First-principles data

When O vacancy with added H near the amorphous SiO<sub>2</sub>/amorphous InGaZnO<sub>4</sub> interface (a-InGaZnO<sub>4</sub> side of interface 2, d = 2.2 Å) is calculated with HSE06 (remark: one site in one model; the defect moves or rebonds away from this site; an unsure charge correction; a lower structure may be missing; the passivant doesn't stay bonded at the defect; includes a wider rearrangement of the stack; not checked against measurements), the binding energy (positive if bound) relative to interstitial H 6.0 Å into the amorphous InGaZnO4 (Fermi level at the VBM of amorphous InGaZnO4) is 0.37 eV and the binding energy (positive if bound) relative to interstitial H 6.0 Å into the amorphous InGaZnO4 (Fermi level at the CBM of amorphous InGaZnO4) is 0.37 eV.